{"formula": "Sc3InGaN5", "sg": "Imm2", "case": "(010) surface, 6.8 Å film", "xc": "r²SCAN+rVV10", "surface energy σ [J/m²]": 1.35}
{"formula": "Ge₂IrNi₂Si", "sg": "P4mm", "xc": "r2SCAN", "calculated band gap [eV]": 0.00}